Simulation summary

Calculations on HgZn₃MnZr (R3m) (+2.4% uniaxial strain along [0001], other dimensions held) with AM05 yield a net magnetic moment μ of 0.23 μB per atom.